Within rev-vdW-DF2, atomic nitrogen incorporated interstitially just below the (101̄1)-oriented Ru surface (the most weakly bound atom of an adsorbed layer of 10.6 N atoms/nm² (7 per cell), with the others left on the surface, most stable site 2.15 to 4.3 Å deep) is found to have a N height above the topmost atoms of the clean surface of -3.04 angstrom, a N–Ru NN distance of 1.97 angstrom, a d(N–N) to the nearest other atom of the adlayer of 4.82 angstrom and a Bader charge on N of -1.03 e.